{"compound": "InGaZnO4 (amorphous, quench rate = 3 K/ps)", "system": "Zn atom (bonded to 4 O; 3.93 Å from the defect) at an O vacancy (charge 0; the missing O was bonded to 1 Ga and 3 Zn; nearest metals Ga at 1.6 Å, Zn at 1.8 Å, Zn at 1.8 Å, Zn at 3.1 Å and Ga at 3.4 Å)", "method": "HSE06 on r2SCAN geometries", "remark": "such values missed their lab check; a learned potential made the glass; the sign means little, as η is near 1", "⁶⁷Zn quadrupole coupling constant (C_Q) [MHz]": -20.1}
{"compound": "a-InGaZnO (In:Ga:Zn = 1:1:2)", "system": "Zn atom (bonded to 5 O at 1.93 to 2.15 Å), quenched sample no. 6, free of defects", "method": "LAK on r2SCAN geometries", "remark": "such values missed their lab check; a learned potential made the glass", "⁶⁷Zn quadrupole coupling constant (C_Q) [MHz]": -10.4}
{"compound": "a-InGaZnO (In:Ga:Zn = 4:2:3)", "system": "Zn atom (bonded to 4 O at 1.89 to 2.02 Å), quenched sample no. 4, free of defects", "method": "r²SCAN", "remark": "such values missed their lab check; a learned potential made the glass", "⁶⁷Zn quadrupole coupling constant (C_Q) [MHz]": -19.4, "η (EFG)": 0.23}
{"compound": "amorphous In-Zn mixed oxide with a molar In-to-Zn ratio of 1:3", "system": "Zn atom (bonded to 5 O; 2.56 Å from the defect) at interstitial H (charge +1; as a hydroxyl; nearest metals Zn at 2.3 Å, Zn at 2.4 Å, Zn at 2.4 Å, Zn at 2.6 Å and Zn at 2.6 Å)", "method": "LAK on r2SCAN geometries", "remark": "such values missed their lab check; a learned potential made the glass; the sign means little, as η is near 1", "⁶⁷Zn quadrupole coupling constant (C_Q) [MHz]": 9.9}
{"compound": "a-InGaZnO (In:Ga:Zn = 2:1:1)", "system": "Zn atom (bonded to 4 O at 1.97 to 2.04 Å), quenched sample no. 3, free of defects", "method": "HSE06 on r2SCAN geometries", "remark": "such values missed their lab check; a learned potential made the glass", "⁶⁷Zn quadrupole coupling constant (C_Q) [MHz]": 18.5}
{"compound": "amorphous In-Ga-Zn oxide (In:Ga:Zn = 5:1:6)", "system": "Zn atom (bonded to 4 O; 2.59 Å from the defect) at interstitial H (charge -1; as a hydroxyl; nearest metals Zn at 2.1 Å, In at 2.4 Å, Zn at 2.5 Å, Zn at 2.6 Å and Zn at 2.9 Å)", "method": "LAK on r2SCAN geometries", "remark": "such values missed their lab check; a learned potential made the glass; the structure isn't a minimum in HSE06; it may ionize in a larger cell; metals trap two of the electrons, and in HSE06 such forms are almost never as stable as charge +1; includes a lasting rearrangement of the glass", "⁶⁷Zn quadrupole coupling constant (C_Q) [MHz]": -25.0}
{"compound": "a-InGaZnO (In:Ga:Zn = 1:3:6)", "system": "Zn atom (bonded to 4 O; 3.52 Å from the defect) at interstitial H (charge -1; as a hydroxyl; nearest metals Zn at 2.4 Å, Ga at 2.4 Å, Zn at 2.6 Å, Ga at 2.9 Å and Zn at 3.2 Å)", "method": "r²SCAN", "remark": "such values missed their lab check; a learned potential made the glass; it may ionize in a larger cell; metals trap two of the electrons, and in HSE06 such forms are almost never as stable as charge +1", "⁶⁷Zn quadrupole coupling constant (C_Q) [MHz]": 12.1, "η (EFG)": 0.57}
{"compound": "a-InGaZnO (In:Ga:Zn = 1:1:4)", "system": "Zn atom (bonded to 4 O; 3.64 Å from the defect) at an O vacancy (charge +2; the missing O was bonded to 2 Ga and 1 Zn; nearest metals Zn at 2.6 Å, Ga at 3.0 Å, Zn at 3.1 Å, Ga at 3.1 Å and In at 3.1 Å)", "method": "r²SCAN", "remark": "such values missed their lab check; a learned potential made the glass; includes a lasting rearrangement of the glass; the sign means little, as η is near 1", "⁶⁷Zn quadrupole coupling constant (C_Q) [MHz]": -16.4, "η (EFG)": 0.97}
{"compound": "amorphous In-Ga-Zn oxide (In:Ga:Zn = 2:1:2)", "system": "Zn atom (with a share of the trapped electrons; neighbours O at 1.98 and 2.07 Å; nearest metal Zn at 2.41 Å; 2.55 Å from the defect) at an O vacancy holding one H (charge -1; as H on metal; the missing O was bonded to 2 In and 2 Zn; nearest metals In at 2.2 Å, In at 2.2 Å, Zn at 2.5 Å, Zn at 2.9 Å and Zn at 3.0 Å)", "method": "r²SCAN", "remark": "such values missed their lab check; a learned potential made the glass; it may ionize in a larger cell; metals trap two of the electrons, and in HSE06 such forms are almost never as stable as charge +1; includes a lasting rearrangement of the glass", "⁶⁷Zn quadrupole coupling constant (C_Q) [MHz]": 35.2, "η (EFG)": 0.55}
{"compound": "amorphous In-Ga-Zn oxide (In:Ga:Zn = 1:3:2)", "system": "Zn atom (neighbours O at 1.87, 1.97, 1.99 and 2.00 Å; nearest metal Zn at 3.08 Å; 2.41 Å from the defect) at interstitial H (charge +1; as a hydroxyl; nearest metals Zn at 2.4 Å, In at 2.4 Å, Zn at 2.5 Å, Zn at 2.7 Å and Zn at 2.7 Å)", "method": "HSE06 on r2SCAN geometries", "remark": "such values missed their lab check; a learned potential made the glass", "⁶⁷Zn quadrupole coupling constant (C_Q) [MHz]": 32.5, "η (EFG)": 0.42}
{"compound": "amorphous In-Zn mixed oxide with a molar In-to-Zn ratio of 1:1", "system": "Zn atom (bonded to 4 O; 3.43 Å from the defect) at an O vacancy holding one H (charge +1; as H on metal; the missing O was bonded to 4 In; nearest metals In at 2.1 Å, In at 2.1 Å, In at 2.4 Å, In at 2.5 Å and In at 3.6 Å)", "method": "HSE06 on r2SCAN geometries", "remark": "such values missed their lab check; a learned potential made the glass", "⁶⁷Zn quadrupole coupling constant (C_Q) [MHz]": 14.2}
{"compound": "amorphous In-Zn mixed oxide with a molar In-to-Zn ratio of 1:5", "system": "Zn atom (bonded to 4 O; 3.06 Å from the defect) at an O vacancy holding two H (charge +2; as one H on metal and a hydroxyl; the missing O was bonded to 1 In and 3 Zn; nearest metals Zn at 1.9 Å, Zn at 2.2 Å, In at 2.3 Å, Zn at 2.8 Å and Zn at 3.1 Å)", "method": "r²SCAN", "remark": "such values missed their lab check; a learned potential made the glass", "⁶⁷Zn quadrupole coupling constant (C_Q) [MHz]": 18.7, "η (EFG)": 0.30}